Relaxed structures from a DFT study of a Ge vacancy near the interface of SiO2 on Si0.75Ge0.25(110) strained to Si

They can include metastable forms and reference structures, such as a clean host or a free molecule. Learned potentials proposed many of the starting structures, and made any amorphous part.

A periodic cell (Ge23H6O73Si128, charge -3, net moment 1 μB), relaxed in HSE06:
230
Lattice="10.8886 0 0 0 11.5491 0 -0.1192 0.8476 31.2664" pbc="T T T"
Si 1.491 4.113 0.559
Si 7.956 6.103 0.642
Si 1.487 0.343 0.656
Si 7.926 2.188 0.669
Si 2.846 6.058 0.695
Si 1.451 7.923 0.67
Si 2.719 9.902 0.743
Si 2.889 2.227 0.802
Si 8.052 9.962 0.814
Si 6.613 0.246 0.876
Si 6.675 4.16 0.863
Si 6.694 8.056 0.856
Si -0.008 0.326 2.527
Si 9.483 2.225 2.485
Si 0.006 4.145 2.47
Si 9.479 6.046 2.478
Ge 0.002 7.973 2.586
Si 9.523 9.95 2.62
Si 4.009 6.068 2.728
Si 3.978 9.928 2.726
Si 5.338 0.272 2.807
Si 4.036 2.205 2.812
Ge 5.395 4.149 2.839
Ge 5.383 8.013 2.813
Si 8.152 2.214 4.494
Si 1.27 4.184 4.508
Si 8.197 6.066 4.517
Si 1.22 0.292 4.566
Si 6.774 0.31 4.641
Si 2.656 6.069 4.625
Si 1.285 7.965 4.634
Ge 8.181 9.925 4.613
Ge 2.601 2.222 4.672
Si 6.851 4.153 4.688
Si 6.816 7.965 4.693
Ge 2.634 9.925 4.668
Si 10.844 0.262 6.537
Ge 9.453 2.188 6.512
Ge 10.861 4.17 6.522
Si 4.07 6.065 6.529
Si 9.489 6.112 6.491
Si 5.453 0.279 6.589
Ge 4.068 2.231 6.622
Si 5.465 4.17 6.583
Si 5.429 7.992 6.597
Si 10.855 8.005 6.576
Si 4.076 9.919 6.593
Si 9.496 9.911 6.6
Ge 1.329 0.287 8.51
Si 6.782 0.28 8.52
Si 8.111 2.209 8.503
Si 1.331 4.124 8.512
Si 6.766 4.13 8.522
Ge 2.709 6.075 8.504
Ge 8.123 6.089 8.457
Si 1.325 8.023 8.509
Si 2.733 9.896 8.528
Si 8.15 9.923 8.525
Si 2.7 2.236 8.569
Si 6.744 8.035 8.551
Si 9.486 2.19 10.424
Si -0.027 4.101 10.434
Ge 9.549 6.099 10.442
Si 4.023 2.211 10.501
Ge 5.408 4.152 10.495
Si 4.064 6.128 10.47
Si 5.439 8.014 10.516
Si -0.004 8.084 10.457
Si 4.039 9.88 10.489
Si 9.438 9.924 10.487
Ge 5.434 11.819 10.508
Si 10.838 11.81 10.478
Si 2.658 2.193 12.403
Si 8.132 2.162 12.356
Si 1.316 4.131 12.372
Si 6.813 4.1 12.427
Ge 2.616 6.139 12.378
Ge 8.117 6.103 12.423
Si 6.801 8.104 12.439
Si 2.686 9.939 12.413
Si 6.874 11.728 12.43
Si 1.303 11.831 12.425
Si 1.22 8.111 12.482
Ge 8.439 9.864 12.707
Ge 9.618 2.09 14.229
Si 4.073 2.158 14.285
Si 5.402 4.085 14.304
Si -0.047 4.181 14.285
Ge 4.097 6.109 14.323
Si 9.578 6.226 14.309
Ge 10.727 11.361 14.324
Si 5.454 11.809 14.314
Si 5.45 8.062 14.385
Si 10.651 8.373 14.379
Si 4.026 9.929 14.378
Si 8.28 9.815 16.025
Si 1.465 4.125 16.096
Ge 8.198 2.144 16.196
Si 2.758 2.162 16.219
Si 6.776 4.08 16.191
Si 2.654 6.119 16.216
Ge 8.056 6.087 16.151
Si 6.854 11.693 16.205
Si 1.308 11.857 16.236
Si 1.239 8.046 16.258
Si 2.666 9.931 16.349
Si 6.723 8.095 16.387
Si 0.176 4.193 17.996
Si 9.528 5.96 17.985
Si 4.155 2.168 18.124
Si 9.66 2.319 18.101
Si 5.456 4.115 18.127
Si 4.014 5.992 18.127
Si 10.666 8.016 18.147
Si 9.345 9.979 18.071
Si 5.482 11.761 18.121
Si -0.051 11.796 18.176
Si 5.259 7.952 18.311
Si 3.975 9.98 18.332
H 3.272 2.163 19.333
O 8.652 2.771 19.348
O 8.653 5.523 19.337
O 1.009 4.333 19.446
O 6.402 4.15 19.501
O 3.145 5.893 19.535
O 6.408 11.709 19.505
O 8.563 10.129 19.553
O 0.802 11.595 19.595
O 3.102 10.302 19.732
Si 7.975 4.149 19.85
O 6.068 7.678 19.768
Si 1.896 5.327 20.358
Si 0.279 7.929 20.414
Si 7.427 10.859 20.404
Si 1.728 10.656 20.514
O 1.04 6.573 20.928
O 1.048 9.26 20.971
H 9.86 7.927 21.106
Si 6.11 8.204 21.272
O 6.669 9.717 21.286
O 8.215 4.141 21.44
O 8.052 11.9 21.492
O 2.433 4.514 21.656
O 1.888 11.45 21.932
O 4.641 8.24 21.985
O 6.973 7.233 22.28
O 4.899 3.968 22.543
O 3.035 2.104 22.572
Si 3.301 3.693 22.695
Si 8.676 4.603 22.88
Si 7.66 0.83 22.968
O 6.568 2.009 22.994
O 9.16 6.153 22.995
Si 2.024 0.974 23.114
O 9.903 3.709 23.417
Si 8.091 7.281 23.456
O 0.648 1.676 23.624
Si 6.045 3.419 23.554
Si 4.463 8.352 23.577
O 8.425 8.872 23.643
O 8.979 1.266 23.777
O 7.322 4.388 23.772
O 6.985 11.162 23.763
O 3.251 9.329 23.957
H 0.415 9.605 24.127
Si 10.154 2.294 24.152
O 2.906 4.06 24.24
O 4.092 6.894 24.199
O 5.833 8.906 24.255
Si 7.23 9.714 24.381
O 2.617 11.781 24.436
O 5.315 3.28 25.008
O 7.817 6.865 25.026
O 0.833 9.854 24.952
Si 2.399 10.263 24.957
Si 3.873 3.811 25.518
Si 3.582 6.71 25.725
O 10.079 2.556 25.763
O 1.984 6.949 25.844
O 7.608 9.948 25.937
O 10.26 7.141 26.141
O 9.012 4.89 26.331
O 3.991 5.244 26.271
Si 8.777 6.488 26.274
O 3.247 2.705 26.501
O 2.898 10.067 26.491
H 6.636 12.261 26.45
O 4.336 7.846 26.578
Si 9.444 3.461 26.945
Si 0.785 7.076 26.915
Si 6.779 10.899 26.963
O 5.339 10.244 27.19
Si 4.074 9.279 27.275
O 8.094 7.054 27.624
O 8.135 2.813 27.657
O 1.383 1.343 27.814
Si 2.654 2.324 27.94
O 0.873 5.827 27.918
O 1 8.353 27.868
O 10.488 3.635 28.171
O 7.507 10.925 28.401
O 9.885 12.061 28.572
O 2.177 3.682 28.682
O 9.692 9.467 28.727
O 3.755 1.545 28.833
Si 0.793 4.508 28.815
O 3.855 8.901 28.836
O 7.385 4.976 28.93
Si 7.46 3.381 29.019
Si 7.407 6.573 28.999
Si 0.557 12.153 28.985
O 5.935 2.88 29.103
O 5.896 7.151 29.085
Si 0.368 9.216 29.058
O 1.127 10.645 29.125
Si 8.938 10.85 29.096
Si 4.795 2.11 29.936
Si 4.752 8.007 29.857
O 8.308 2.949 30.336
O 8.293 7.011 30.292
O 0.681 1.348 30.412
O 0.554 4.869 30.37
O 0.5 8.547 30.516
O 3.76 7.012 30.658
O 8.814 10.94 30.691
O 5.503 0.951 30.801
O 3.969 3.087 30.917
O 5.512 9.015 30.856
H 3.537 10.772 30.863
H 5.59 5.043 31.004

A periodic cell (Ge23H6O73Si128, charge +1, net moment 1 μB), relaxed in HSE06:
230
Lattice="10.8886 0 0 0 11.5491 0 -0.1192 0.8476 31.2664" pbc="T T T"
Si 1.49 4.078 0.546
Si 1.482 0.312 0.633
Si 7.909 2.153 0.643
Si 7.937 6.069 0.634
Si 2.835 6.026 0.676
Si 1.442 7.891 0.657
Si 2.704 9.869 0.728
Si 2.886 2.191 0.783
Si 6.658 4.124 0.843
Si 6.682 8.025 0.843
Si 8.042 9.928 0.799
Si 6.604 0.209 0.858
Si 10.877 4.1 2.449
Si 10.862 0.284 2.506
Si 9.467 2.182 2.464
Si 9.468 6.004 2.458
Ge 10.874 7.931 2.574
Si 9.512 9.906 2.612
Si 3.996 6.03 2.714
Si 3.959 9.89 2.716
Si 5.321 0.228 2.792
Si 4.027 2.163 2.795
Ge 5.376 4.109 2.817
Ge 5.363 7.978 2.798
Si 1.197 0.246 4.543
Si 8.127 2.166 4.466
Si 1.247 4.134 4.482
Si 8.173 6.018 4.478
Si 6.756 0.261 4.622
Ge 2.574 2.172 4.637
Si 2.63 6.021 4.601
Si 1.265 7.918 4.619
Ge 8.159 9.878 4.594
Si 6.832 4.106 4.661
Si 6.798 7.92 4.67
Ge 2.605 9.879 4.653
Si 9.466 6.057 6.441
Si 10.817 0.215 6.514
Ge 9.417 2.132 6.487
Si 5.428 4.108 6.542
Ge 10.831 4.111 6.489
Si 4.049 6.012 6.492
Si 5.421 0.219 6.559
Ge 4.043 2.17 6.575
Si 5.396 7.942 6.561
Si 10.828 7.947 6.562
Si 4.044 9.864 6.576
Si 9.482 9.858 6.575
Ge 8.058 6.02 8.363
Ge 1.325 0.234 8.47
Si 8.063 2.141 8.475
Si 2.693 2.183 8.529
Si 1.314 4.061 8.465
Si 6.719 4.064 8.48
Ge 2.686 6.011 8.463
Si 1.309 7.956 8.49
Si 6.701 7.977 8.515
Si 2.702 9.829 8.522
Si 8.108 9.859 8.482
Si 6.73 11.754 8.502
Ge 9.491 6.007 10.303
Si 9.462 2.151 10.371
Si -0.035 4.044 10.382
Si 4.026 6.071 10.429
Si 10.848 7.947 10.436
Si 9.497 9.862 10.379
Si 10.829 11.785 10.431
Si 4.014 2.165 10.464
Ge 5.396 4.11 10.473
Si 5.389 7.956 10.479
Si 3.908 9.762 10.548
Ge 5.342 11.716 10.476
Si 8.122 2.181 12.302
Si 1.334 4.022 12.301
Ge 8.191 6.069 12.342
Ge 8.154 9.85 12.348
Si 1.326 11.746 12.346
Si 2.695 2.113 12.379
Si 6.801 4.114 12.409
Ge 2.622 6.022 12.363
Si 6.723 7.96 12.421
Si 6.758 11.828 12.409
Si 2.504 9.72 12.529
Si 0.976 7.787 12.567
Si 9.891 6.387 14.017
Ge 9.511 2.31 14.225
Si 0.066 4.241 14.236
Si 4.079 2.179 14.279
Si 5.445 4.094 14.314
Ge 4.083 6.079 14.32
Ge 0.049 11.831 14.349
Si 5.394 11.795 14.309
Si 5.427 8.036 14.387
Si 3.985 9.887 14.392
Si 9.386 10.043 14.358
Ge 8.321 6.223 15.981
Si 1.482 4.138 16.112
Si 6.89 4.238 16.146
Si 2.806 2.202 16.227
Ge 8.225 2.246 16.248
Si 2.698 6.106 16.245
Si 6.781 11.873 16.201
Si 8.093 9.92 16.279
Si 1.375 11.884 16.342
Si 6.728 8.028 16.359
Si 2.707 9.936 16.392
Si 1.347 8.032 16.467
Si 0.231 4.226 18.037
Si 9.596 5.992 17.956
Si 4.226 2.266 18.107
Si 5.546 4.213 18.108
Si 9.688 2.376 18.167
Si 4.053 6.035 18.158
Si 10.713 8.021 18.25
Si 9.446 10.008 18.178
Si 5.503 11.834 18.177
Si -0.014 11.861 18.262
Si 5.319 7.977 18.36
Si 4.035 10.024 18.373
O 8.563 5.557 19.162
H 3.364 2.325 19.325
O 8.656 2.821 19.366
O 1.087 4.367 19.445
O 6.406 4.164 19.516
O 3.187 5.94 19.544
O 6.489 11.763 19.485
O 8.557 10.127 19.558
O 0.895 11.624 19.606
O 3.174 10.342 19.748
O 6.097 7.695 19.795
Si 7.982 4.214 19.862
Si 1.962 5.344 20.403
Si 0.328 7.952 20.534
Si 7.446 10.889 20.45
Si 1.811 10.694 20.572
O 1.084 6.58 20.954
O 1.13 9.287 20.96
H 9.91 7.973 21.21
Si 6.12 8.221 21.325
O 6.644 9.75 21.262
O 8.313 4.304 21.406
O 8.096 11.921 21.5
O 2.502 4.517 21.66
O 1.967 11.495 21.946
O 4.645 8.245 21.999
O 7.02 7.264 22.286
O 4.953 3.992 22.545
O 3.1 2.117 22.579
Si 3.364 3.701 22.729
Si 8.734 4.663 22.905
Si 7.709 0.856 22.996
O 6.641 2.055 22.979
O 9.209 6.214 23.035
Si 2.082 1.008 23.16
O 9.938 3.724 23.393
Si 8.113 7.319 23.502
O 0.707 1.727 23.618
Si 6.092 3.448 23.571
Si 4.451 8.368 23.607
O 8.422 8.911 23.673
O 9.044 1.274 23.77
O 7.364 4.43 23.75
O 7.002 11.191 23.755
O 3.223 9.327 23.967
Si 10.203 2.317 24.155
O 4.1 6.899 24.207
O 5.831 8.942 24.241
O 2.95 4.071 24.256
Si 7.224 9.753 24.412
O 2.672 11.805 24.466
O 0.798 10.085 24.823
H 0.376 9.229 24.889
O 5.359 3.303 25.016
Si 2.391 10.289 24.971
O 7.828 6.885 25.054
Si 3.911 3.818 25.545
Si 3.604 6.716 25.743
O 10.11 2.579 25.756
O 2.001 6.965 25.863
O 7.579 9.987 25.965
O 10.286 7.16 26.141
O 9.042 4.9 26.331
O 4.014 5.253 26.291
Si 8.801 6.495 26.293
H 6.608 0.745 26.498
O 3.279 2.703 26.509
O 2.879 10.037 26.498
O 4.369 7.859 26.574
Si 9.455 3.462 26.944
Si 0.803 7.05 26.943
Si 6.749 10.93 27.004
O 5.313 10.27 27.228
Si 4.07 9.277 27.288
O 8.136 2.813 27.635
O 8.122 7.047 27.646
O 1.387 1.321 27.801
Si 2.66 2.3 27.934
O 0.883 5.793 27.923
O 0.998 8.333 27.888
O 10.484 3.611 28.184
O 7.489 10.934 28.438
O 9.88 12.052 28.573
O 2.18 3.648 28.695
O 9.68 9.457 28.724
O 3.751 1.51 28.833
Si 0.797 4.472 28.818
O 3.837 8.869 28.842
O 7.379 4.956 28.941
Si 7.46 3.36 29.003
Si 7.41 6.553 29.001
Si 0.554 12.137 28.971
O 5.94 2.845 29.103
O 5.901 7.133 29.092
Si 0.352 9.204 29.065
O 1.117 10.629 29.142
Si 8.933 10.843 29.099
Si 4.743 7.977 29.849
Si 4.795 2.075 29.923
O 8.305 2.921 30.327
O 8.292 6.984 30.304
O 0.677 1.336 30.404
O 0.549 4.84 30.374
O 0.471 8.528 30.526
O 3.759 6.975 30.66
O 8.831 10.917 30.705
O 5.49 0.91 30.8
O 3.978 3.048 30.924
O 5.486 8.985 30.868
H 3.55 10.732 30.873
H 5.558 5.016 31

A periodic cell (Ge23H6O73Si128, charge -1, net moment 1 μB), relaxed in HSE06:
230
Lattice="10.8886 0 0 0 11.5491 0 -0.1192 0.8476 31.2664" pbc="T T T"
Si 1.502 4.073 0.572
Si 1.505 0.319 0.656
Si 7.926 2.164 0.687
Si 2.842 6.027 0.701
Si 7.952 6.08 0.658
Si 1.456 7.899 0.656
Si 2.902 2.197 0.829
Si 2.724 9.873 0.756
Si 8.061 9.942 0.807
Si 6.618 0.22 0.89
Si 6.672 4.135 0.87
Si 6.697 8.037 0.862
Si 10.874 0.286 2.525
Si 9.478 2.186 2.505
Si -0.001 4.105 2.479
Si 9.475 6.009 2.486
Ge -0.004 7.937 2.577
Si 9.515 9.911 2.634
Si 4 6.037 2.739
Si 3.971 9.894 2.747
Si 5.336 0.231 2.823
Si 4.041 2.166 2.837
Ge 5.386 4.117 2.841
Ge 5.376 7.983 2.818
Si 8.133 2.171 4.506
Si 1.258 4.14 4.519
Si 8.177 6.023 4.51
Si 1.206 0.246 4.569
Si 2.641 6.027 4.632
Si 1.27 7.922 4.63
Ge 8.158 9.879 4.626
Si 6.758 0.266 4.662
Ge 2.585 2.175 4.681
Si 6.833 4.11 4.691
Si 6.795 7.92 4.704
Ge 2.618 9.881 4.684
Si 10.814 0.21 6.535
Ge 9.433 2.138 6.521
Ge 10.837 4.122 6.529
Si 4.043 6.012 6.54
Si 9.465 6.061 6.474
Si 5.425 0.225 6.606
Ge 4.037 2.176 6.638
Si 5.435 4.112 6.579
Si 5.4 7.941 6.607
Si 10.83 7.952 6.569
Si 4.047 9.867 6.619
Si 9.475 9.857 6.61
Ge 8.085 6.024 8.421
Si 8.09 2.146 8.511
Si 1.283 4.067 8.533
Si 6.739 4.058 8.509
Ge 2.67 6.014 8.511
Si 1.289 7.963 8.504
Si 8.112 9.862 8.534
Ge 1.29 11.773 8.508
Si 6.751 11.775 8.54
Si 2.644 2.176 8.575
Si 6.712 7.972 8.562
Si 2.693 9.837 8.557
Ge 5.349 4.056 10.447
Ge 9.489 6.019 10.397
Si 3.946 2.145 10.509
Si 9.431 2.128 10.453
Si 10.82 4.035 10.469
Si 4.044 6.042 10.458
Si -0.031 7.976 10.458
Si 5.383 7.956 10.515
Si 3.983 9.818 10.535
Si 9.462 9.86 10.465
Ge 5.356 11.767 10.496
Si 10.817 11.774 10.492
Ge 7.992 5.98 12.306
Si 8.062 2.116 12.383
Si 6.698 4.012 12.388
Si 1.278 4.054 12.411
Ge 2.653 6.008 12.386
Si 1.284 7.962 12.413
Ge 8.105 9.86 12.446
Si 1.333 11.76 12.406
Si 2.655 2.155 12.471
Si 6.663 7.957 12.489
Si 2.667 9.838 12.506
Si 6.669 11.764 12.496
Si 9.387 6.023 14.17
Ge 9.515 2.172 14.281
Si 10.832 4.158 14.34
Si 10.77 7.868 14.274
Si 4.018 2.178 14.415
Si 5.445 4.046 14.357
Ge 4.052 5.997 14.388
Si 9.492 9.816 14.406
Ge 0.028 11.747 14.403
Si 5.268 11.731 14.442
Si 5.373 7.978 14.492
Si 3.853 9.781 14.591
Si 6.933 4.191 16.171
Ge 8.18 2.149 16.284
Si 1.289 4.131 16.309
Si 2.619 6.018 16.289
Ge 8.38 6.146 16.31
Si 0.415 6.904 16.339
Si 8.089 9.868 16.287
Si 6.737 11.777 16.271
Si 2.766 2.249 16.407
Si 6.736 7.959 16.433
Si 1.403 11.905 16.385
Si 2.494 9.867 16.712
Si 0.643 8.603 17.834
Si 5.669 4.245 18.101
Si 4.066 5.977 18.146
Si 9.575 9.99 18.084
Si 9.615 2.178 18.225
Si 4.305 2.293 18.27
Si -0.048 4.134 18.278
Si 0.016 11.849 18.255
Si 5.507 11.799 18.264
Si 5.287 7.958 18.391
Si 4.005 10.018 18.518
O 9.47 4.957 18.802
O 6.796 4.501 19.309
H 3.461 2.356 19.502
O 8.58 2.565 19.474
O 1.028 4.333 19.507
O 8.738 10.027 19.533
O 6.605 11.648 19.488
O 3.293 5.705 19.571
O 0.92 11.652 19.626
Si 8.328 4.162 19.683
O 6.106 7.628 19.814
O 3.154 10.286 19.932
Si 0.486 7.999 20.117
H 9.925 7.784 20.304
Si 1.968 5.316 20.378
Si 7.608 10.787 20.403
Si 1.735 10.677 20.624
O 1.199 6.681 20.749
O 0.931 9.313 20.98
O 8.613 4.52 21.213
Si 6.182 8.184 21.317
O 6.81 9.666 21.254
O 8.226 11.824 21.487
O 2.393 4.562 21.738
O 4.713 8.289 22.009
O 1.836 11.437 22.043
O 7.038 7.232 22.33
O 4.905 3.942 22.436
O 3.026 2.103 22.541
Si 3.317 3.686 22.695
O 6.666 2.043 22.816
Si 8.809 4.729 22.774
Si 7.734 0.837 22.915
O 9.277 6.265 23.06
Si 2.032 1.006 23.182
Si 6.111 3.44 23.403
O 9.932 3.746 23.374
O 7.366 4.454 23.484
Si 8.144 7.328 23.522
Si 4.502 8.397 23.605
O 0.676 1.734 23.672
O 8.451 8.923 23.691
O 6.998 11.206 23.711
O 9.01 1.306 23.765
O 3.293 9.386 23.958
Si 10.166 2.349 24.153
O 4.117 6.933 24.197
H 0.46 9.637 24.174
O 2.995 4.03 24.252
O 5.868 8.953 24.287
Si 7.252 9.786 24.399
O 2.652 11.828 24.494
O 5.447 3.311 24.894
O 0.887 9.874 24.998
Si 2.449 10.296 24.994
O 7.836 6.877 25.065
Si 4.014 3.802 25.494
Si 3.637 6.7 25.729
O 10.075 2.596 25.756
O 2.033 6.893 25.875
O 7.628 10.066 25.943
O 4.118 5.24 26.235
O 10.294 7.12 26.154
Si 8.803 6.493 26.309
O 8.994 4.892 26.359
H 6.524 0.751 26.51
O 3.424 2.694 26.503
O 2.971 10.084 26.514
O 4.373 7.84 26.589
Si 0.822 7.067 26.929
Si 9.453 3.469 26.964
Si 6.777 10.949 27.011
Si 4.112 9.258 27.311
O 5.403 10.188 27.295
O 8.159 2.803 27.687
O 8.128 7.065 27.66
O 1.449 1.357 27.782
O 1.031 8.373 27.843
Si 2.73 2.332 27.909
O 0.883 5.854 27.976
O 10.524 3.633 28.166
O 7.556 11.01 28.42
O 2.23 3.699 28.62
O 9.945 12.093 28.588
O 9.726 9.503 28.722
O 3.786 1.54 28.847
Si 0.834 4.495 28.81
O 3.845 8.849 28.859
Si 7.488 3.372 29.048
O 7.428 4.967 28.963
Si 7.432 6.564 29.022
Si 0.404 9.234 29.036
Si 0.627 12.168 28.962
O 5.961 2.88 29.149
O 5.913 7.122 29.113
O 1.179 10.654 29.11
Si 8.986 10.89 29.105
Si 4.757 7.968 29.874
Si 4.812 2.101 29.957
O 8.308 7.005 30.323
O 0.759 1.357 30.397
O 8.332 2.93 30.369
O 0.596 4.803 30.379
O 0.526 8.551 30.494
O 3.776 6.968 30.687
O 8.851 10.947 30.709
O 5.504 0.931 30.826
O 3.976 3.067 30.946
O 5.505 8.986 30.877
H 3.565 10.743 30.896
H 5.586 5.015 31.014

A periodic cell (Ge23H6O73Si128, charge -2), relaxed in HSE06:
230
Lattice="10.8886 0 0 0 11.5491 0 -0.1192 0.8476 31.2664" pbc="T T T"
Si 1.493 4.102 0.555
Si 7.958 6.094 0.642
Si 1.492 0.334 0.656
Si 7.929 2.178 0.665
Si 2.848 6.048 0.694
Si 1.456 7.913 0.668
Si 2.723 9.893 0.742
Si 2.894 2.219 0.801
Si 8.053 9.953 0.815
Si 6.616 0.238 0.874
Si 6.678 4.15 0.862
Si 6.696 8.047 0.857
Si -0.006 0.318 2.528
Si 9.486 2.217 2.483
Si 0.008 4.136 2.469
Si 9.482 6.037 2.478
Ge 0.004 7.965 2.583
Si 9.526 9.941 2.624
Si 4.012 6.059 2.729
Si 3.981 9.921 2.727
Si 5.34 0.264 2.807
Si 4.04 2.197 2.811
Ge 5.399 4.141 2.838
Ge 5.385 8.005 2.813
Si 8.154 2.209 4.492
Si 1.271 4.176 4.507
Si 8.202 6.056 4.517
Si 1.22 0.287 4.568
Si 6.777 0.305 4.64
Si 2.657 6.061 4.624
Si 1.287 7.958 4.629
Ge 8.18 9.919 4.615
Ge 2.602 2.216 4.669
Si 6.854 4.146 4.687
Si 6.82 7.956 4.691
Ge 2.633 9.919 4.666
Si 10.84 0.262 6.538
Ge 9.449 2.188 6.514
Ge -0.019 4.161 6.526
Si 4.073 6.057 6.525
Si 9.495 6.103 6.491
Si 5.452 0.275 6.585
Ge 4.069 2.225 6.617
Si 5.465 4.164 6.58
Si 5.428 7.985 6.59
Si 10.858 7.997 6.571
Si 4.078 9.915 6.587
Si 9.502 9.903 6.598
Ge 1.335 0.281 8.503
Si 6.782 0.282 8.515
Si 8.103 2.216 8.505
Si 1.343 4.11 8.518
Si 6.75 4.138 8.53
Ge 2.713 6.065 8.499
Ge 8.123 6.084 8.454
Si 1.338 8.012 8.494
Si 6.738 8.024 8.544
Si 2.738 9.892 8.523
Si 8.134 9.919 8.51
Si 2.718 2.22 8.575
Si 9.486 2.196 10.416
Si -0.023 4.105 10.434
Ge 9.547 6.099 10.436
Si 0.023 8.069 10.443
Si 9.48 9.908 10.43
Si 4.046 2.195 10.512
Ge 5.381 4.165 10.506
Si 4.011 6.144 10.498
Si 5.417 8.005 10.497
Si 4.033 9.878 10.492
Ge 5.472 11.788 10.525
Si 10.845 11.821 10.471
Si 2.671 2.225 12.403
Si 8.142 2.153 12.353
Si 6.793 4.077 12.423
Si 1.313 4.164 12.376
Ge 8.115 6.055 12.417
Ge 2.54 6.216 12.412
Si 6.76 8.02 12.426
Si 2.675 9.935 12.412
Si 1.336 11.854 12.4
Si 1.086 8.21 12.549
Si 6.924 11.699 12.467
Ge 8.427 9.732 12.591
Ge 9.607 2.16 14.232
Si 4.088 2.154 14.28
Si 5.39 4.091 14.303
Si -0.044 4.264 14.286
Ge 4.057 6.113 14.327
Si 9.544 6.336 14.307
Ge 10.83 11.497 14.336
Si 5.466 11.784 14.313
Si 5.433 8.049 14.389
Si 10.256 8.74 14.388
Si 4.015 9.923 14.378
Si 1.455 4.164 16.1
Si 8.341 9.685 16.074
Si 6.941 11.642 16.14
Ge 8.211 2.134 16.202
Si 2.773 2.204 16.21
Si 6.762 4.055 16.19
Ge 8.06 6.038 16.152
Si 2.572 6.202 16.183
Si 1.101 8.153 16.185
Si 2.653 9.938 16.349
Si 1.341 11.896 16.271
Si 6.71 8.02 16.389
Si 0.176 4.196 18.013
Si 9.524 5.961 17.999
Si 4.206 2.138 18.08
Si 9.649 2.329 18.125
Si 5.432 4.128 18.111
Si 3.961 6.014 18.089
Si 9.412 9.951 18.121
Si 5.547 11.72 18.064
Si 10.701 7.992 18.183
Si -0.039 11.814 18.204
Si 5.254 7.941 18.321
Si 3.992 9.979 18.315
H 3.356 2.038 19.307
O 8.61 2.794 19.335
O 8.64 5.54 19.343
O 6.371 4.198 19.484
O 1.017 4.328 19.455
O 3.128 5.911 19.514
O 8.546 10.113 19.534
O 6.425 11.698 19.473
O 0.832 11.6 19.602
O 3.148 10.345 19.715
O 6.047 7.657 19.774
Si 7.941 4.175 19.854
Si 1.908 5.319 20.368
Si 0.32 7.924 20.447
Si 7.421 10.849 20.402
Si 1.775 10.667 20.517
O 1.12 9.252 20.95
O 1.054 6.556 20.959
H 9.905 7.959 21.144
Si 6.1 8.19 21.281
O 6.657 9.706 21.265
O 8.174 4.155 21.44
O 8.049 11.891 21.479
O 2.475 4.499 21.64
O 1.919 11.451 21.933
O 4.635 8.233 21.992
O 6.976 7.226 22.276
O 4.926 3.961 22.549
O 3.061 2.097 22.575
Si 3.329 3.685 22.701
Si 8.675 4.596 22.881
Si 7.674 0.816 22.967
O 6.589 2.001 22.999
O 9.161 6.145 22.991
Si 2.046 0.974 23.124
O 9.906 3.689 23.381
Si 8.092 7.272 23.459
O 0.668 1.678 23.617
Si 6.061 3.406 23.57
Si 4.46 8.345 23.589
O 8.427 8.864 23.639
O 9.006 1.24 23.758
O 7.338 4.373 23.794
O 6.995 11.148 23.753
O 3.249 9.322 23.966
Si 10.166 2.285 24.139
O 2.921 4.057 24.238
O 4.094 6.885 24.204
H 0.41 9.596 24.157
O 5.837 8.899 24.253
Si 7.235 9.705 24.386
O 2.63 11.776 24.444
O 5.322 3.264 25.016
O 7.822 6.859 25.027
O 0.835 9.862 24.972
Si 2.403 10.26 24.971
Si 3.88 3.802 25.523
O 10.078 2.557 25.746
Si 3.586 6.7 25.732
O 1.987 6.937 25.85
O 7.613 9.943 25.939
O 10.264 7.139 26.142
O 9.018 4.886 26.329
O 4 5.234 26.275
Si 8.783 6.484 26.277
O 3.244 2.698 26.5
O 2.906 10.065 26.502
H 6.639 12.252 26.456
O 4.34 7.839 26.582
Si 9.449 3.455 26.938
Si 0.788 7.07 26.92
Si 6.783 10.891 26.97
O 5.348 10.231 27.198
Si 4.08 9.271 27.283
O 8.098 7.047 27.626
O 8.141 2.807 27.653
O 1.386 1.334 27.819
Si 2.656 2.317 27.941
O 0.87 5.823 27.926
O 1.006 8.348 27.87
O 10.495 3.623 28.163
O 7.512 10.917 28.408
O 9.888 12.054 28.579
O 2.181 3.675 28.685
O 9.696 9.458 28.732
O 3.76 1.54 28.834
Si 0.795 4.498 28.814
O 3.857 8.89 28.843
O 7.394 4.967 28.937
Si 7.468 3.372 29.017
Si 7.413 6.564 29.001
Si 0.56 12.145 28.989
O 5.943 2.87 29.106
O 5.901 7.141 29.092
Si 0.373 9.208 29.06
O 1.13 10.638 29.135
Si 8.943 10.841 29.101
Si 4.8 2.102 29.935
Si 4.756 7.996 29.86
O 8.315 2.938 30.337
O 8.297 7.004 30.296
O 0.683 1.341 30.418
O 0.553 4.854 30.372
O 0.504 8.536 30.518
O 3.766 7 30.665
O 8.821 10.929 30.699
O 5.504 0.942 30.804
O 3.976 3.078 30.921
O 5.512 9.005 30.862
H 3.546 10.762 30.867
H 5.588 5.035 31.008
